Simulation summary

Within r²SCAN, Ti3NaC2O2 [#166] is found to have a shear modulus G of 136 GPa and an E-modulus of 327 GPa.
Within r²SCAN, Ge24N31H [#160] is found to have a shear modulus G of 158 GPa and an E-modulus of 386 GPa.
Si9P4S12 [I-43m] was studied in r²SCAN, where its shear modulus G equals 15 GPa and its E-modulus equals 39 GPa.
Ag3LiO4 [#218] was studied in r²SCAN, where its shear modulus G equals 22 GPa and its E-modulus equals 63 GPa.
ThSc11N12 [#12] was studied in r²SCAN, where its shear modulus G equals 146 GPa and its E-modulus equals 354 GPa.
CdAgTi2 [#99] was studied in r²SCAN, where its shear modulus G equals 42 GPa and its E-modulus equals 112 GPa.
Within r²SCAN+rVV10, ZnCs4Te5 [#15] is found to have a shear modulus G of 8 GPa and an E-modulus of 21 GPa.
Within r²SCAN, LaBiAl2O6 [R3] is found to have a shear modulus G of 109 GPa and an E-modulus of 272 GPa.